Calculated properties

r2SCAN gives PdNi2Fe (I4/mmm, No. 139) a computed band gap of 0.0 eV. r2SCAN+rVV10 gives HgCl (C2/c, No. 15) a density of 7.33 g/cm³, an energy above competing phases of 39 meV/atom and a cohesive energy of 1.73 eV/atom. When Hg2Cl2 (I4/mmm) is measured, the cohesive energy is 631.21 kJ/mol (298 K). When HgCl (calomel, I4/mmm) is measured, the density is 7.23 g/cm³ (calculated from X-ray cell). r2SCAN predicts that VTaMn2O6 (Pc, No. 7) has a largest atomic moment of 4.08 μB, a magnetisation of 0.00 T and a lead of parallel spins over the best other order of -46 meV per magnetic atom. r2SCAN+rVV10 predicts that CaBiS2Cl (Pnma) has a net moment of 0.0 μB per atom.